Within HSE06 hybrid DFT, neutral interstitial O in Zr6CoSi2 [P31m] (simulation box of 27 atoms) is found to have a density of states within about 0.4 eV of the Fermi level of 0.713 states/eV per atom.
La2Cu2GeSn [P-6m2] was studied in vdW-DF-cx, where its density of states within about 0.4 eV of the Fermi level equals 0.537 states/eV per atom.
Within optB88-vdW, a neutral Sr monovacancy in SrZn3Sb3 [R-3] (simulation box of 28 atoms) is found to have a density of states within about 0.4 eV of the Fermi level of 0.467 states/eV per atom.
A neutral Te monovacancy (site 3 of 8) in Mo2RuTe4 [P1] (simulation box of 28 atoms) was studied in r2SCAN+D3(BJ), where its theoretical gap between filled and empty levels equals 0.154 eV.
Within DFT (PBEsol), a Ni6Zn2N(111) slab [Fm-3m] (thickness t = 12.5 Å) is found to have a density of states within about 0.2 eV of the Fermi level of 0.469 states/eV per atom.
Within r2SCAN+rVV10, a PbBrI(010) slab [Pnma] (thickness t = 11.2 Å) (remark: doubtful: it includes the strain energy of another functional's geometry) is found to have a surface energy of 0.34 J/m2.
The (110) surface of V2Pt3Zn [P4/mmm] (7.7 Å film) was studied in DFT (PBEsol), where its density of states within about 0.2 eV of the Fermi level equals 1.024 states/eV per atom.
ScPtGa [P31m] was studied in HSE06 hybrid DFT, where its density of states within about 0.4 eV of the Fermi level equals 0.464 states/eV per atom.
Within r2SCAN meta-GGA, Ag replacing Zn (site 2 of 2) in β-zinc diphosphide [P21/c] (sublattice concentration 1/16) (remark: doubtful) is found to have a substitution energy of 1.33 eV.
Y2CN2O2 [P63/mmc] was studied in HSE06 hybrid DFT, where its theoretical widest gap near the Fermi level equals 5.191 eV and its theoretical gap between filled and empty levels equals 5.191 eV.
A neutral Sr monovacancy (site 2 of 2) in Sr3ScTa2O9 [P-3m1] (30-atom cell, μi = μi(pure element)) was studied in BEEF-vdW (remark: doubtful: it includes the strain energy of another functional's geometry), where its formation energy equals 1.47 eV.
ordered In0.5Al0.5N [Cm] was studied in evGW0@r2SCAN, where its theoretical widest gap near the Fermi level equals 2.460 eV and its theoretical gap between filled and empty levels equals 2.460 eV. In experiments on In0.5Al0.5N (alloy, wurtzite, P63mc), the optical gap is 2.56 eV (film, sputtered on sapphire, degenerate n-type 10^20-10^21 cm-3, Burstein-Moss shifted).
The (11-20) surface of UBi2O6 [P-3m1] (5.8 Å film) was studied in HSEsol, where its electron affinity equals 3.40 eV.
Within r2SCAN meta-GGA, As replacing Ge (site 2 of 7) in SnGe6 [Imm2] (sublattice concentration 1/24) is found to have a lattice constant a of 4.133 Å, a lattice constant b of 28.88 Å, a lattice constant c of 5.805 Å, a mean distance from the doped site to its 4 nearest neighbours of 2.519 Å and a change in volume per atom of 1.107 %.
ZrMnIrSi [F-43m] was studied in HSE06 hybrid DFT, where its theoretical band gap equals 1.73 eV.
WRuNiSi3 [R3m] was studied in DFT (PBEsol), where its bulk modulus equals 197 GPa.
Within BLYP, LaNi2SbN [Cmcm] is found to have a formation energy of -0.64 eV/atom.
Cu replacing Au (next to 6 Al) in Sr2Au5Al5 [Pmmm] (sublattice concentration 1/10) was studied in r2SCAN+SOC (remark: doubtful: it includes the strain energy of another functional's geometry), where its substitution energy equals 0.78 eV.
The (010) surface of Ti3C [Immm] (12.5 Å film) was studied in DFT (PBEsol), where its work function equals 3.70 eV.
The (110) surface of CaPtP [Pmc21] (3.8 Å film) was studied in DFT (PBEsol), where its theoretical band gap equals 0.52 eV.
Within PET-OMAD-S (machine-learned potential), Ca2Cu4SiGe [P-3m1] is found to have a bulk modulus of 63 GPa.
Within MACE-MPA-0 (machine-learned potential), MgTaIrZn [F-43m] is found to have a lowest optical phonon at the zone centre (negative if imaginary) of 84.52 cm⁻¹.
Within MS-PBEl, the (100) surface plane of NiBi (nickel bismuthide) [Cmcm] (thickness t = 5.5 Å) (remark: doubtful) is found to have a density of states within about 0.2 eV of the Fermi level of 0.536 states/eV per atom.
Sn replacing S (4-fold site) in AgAlS2 (silver thioaluminate) [P3m1] (sublattice concentration 1/18) was studied in AM05, where its net spin moment of the cell equals 0.002 μB and its largest spin moment on one atom equals 0.000 μB.